Computed values

compound  symmetry  theory  remark  surface energy σ [J/m2]
tetragonal Li4CuGa2SbS8(1 0 3) surface  #111  r²SCAN+rVV10  may be polar  0.66